Computed values

Rh monomer on Mo(211) by transition-state theory on RPBE with r²SCAN+rVV10's prefactor (remark: the same calculation in r2SCAN+rVV10 missed its lab check on barriers) → jump rate per path in the next-easiest direction after the easiest at 25 °C 1.9e-11 s⁻¹, jump rate per path in the next-easiest direction after the easiest at 100 °C 7.4e-07 s⁻¹, jump rate per path in the next-easiest direction after the easiest at 250 °C 0.13 s⁻¹, jump rate per path in the next-easiest direction after the easiest at 400 °C 100 s⁻¹
single magnesium adatom on a bare GaN(10-10) surface by transition-state theory on PBEsol (remark: the same calculation in r2SCAN+rVV10 missed its lab check on barriers; the adatom is metastable, as it's lower once it enters or rearranges the surface; the prefactor is assumed, and may be tenfold off) → jump rate per path in the next-easiest direction after the easiest at 25 °C 9.5e-07 s⁻¹, jump rate per path in the next-easiest direction after the easiest at 100 °C 0.0072 s⁻¹, jump rate per path in the next-easiest direction after the easiest at 250 °C 210 s⁻¹, jump rate per path in the next-easiest direction after the easiest at 400 °C 65000 s⁻¹
individual Mn adatom on Cu(110) at +3% (tensile) in-plane biaxial strain by transition-state theory on PBEsol with r²SCAN+rVV10's prefactor (remark: not checked against measurements; the adatom is metastable, as it's lower once it enters or rearranges the surface) → jump rate per path in the next-easiest direction after the easiest at 25 °C 4.8e-09 s⁻¹, jump rate per path in the next-easiest direction after the easiest at 100 °C 7.3e-05 s⁻¹, jump rate per path in the next-easiest direction after the easiest at 250 °C 4.3 s⁻¹, jump rate per path in the next-easiest direction after the easiest at 400 °C 1900 s⁻¹
single lead adatom on a bare AlN(10-10) surface by transition-state theory on rev-vdW-DF2 with r²SCAN+rVV10's prefactor (remark: the same calculation in r2SCAN+rVV10 missed its lab check on barriers; assumes that the spin changes freely along the path) → jump rate per path in the next-easiest direction after the easiest at 25 °C 5.5e-09 s⁻¹, jump rate per path in the next-easiest direction after the easiest at 100 °C 8.9e-05 s⁻¹, jump rate per path in the next-easiest direction after the easiest at 250 °C 5.6 s⁻¹, jump rate per path in the next-easiest direction after the easiest at 400 °C 2600 s⁻¹